formula & case & theory & remark & core-level Si 2p3/2 binding-energy shift (relative to Si bonded to H and 3 Cl in gaseous SiHCl3) [eV] \\
\hline
a-SiO2 (4.1 OH/nm²) & Si atom (in ClHSi; bonded to H and Cl, and to 2 O of the surface) of the adsorbed product of the step O-H* + O-SiHCl2* → (O)2SiHCl* + HCl (earlier: SiHCl3 binds at O-H and loses Cl as HCl), adsorption density 0.69 nm⁻² & HSE06 ΔSCF on r²SCAN+rVV10 geometries & not checked against measurements; one small patch, and a learned potential made the glass; the surface is metastable, as it has a lower form; the product may have lower forms & -0.82 \\